First-principles data

compound	symmetry	method	largest single-site spin moment (m_max) [μ_B]
RbK₂CrO₃	C2/m, monoclinic	PBE+U	2.820